Formula	Space group	Method	Result
beta-TiFeH	Pmma, #51	r²SCAN	400–700 nm absorption cross section per volume of a sphere in water in the small-particle limit 11 μm²/μm³; 700–1350 nm absorption cross section per volume of a sphere in water in the small-particle limit 6.3 μm²/μm³
Cu2ZrSb2O4Se2	I4/mmm, #139	r²SCAN	density of states at the Fermi level with spin-orbit coupling 0.016 per eV per atom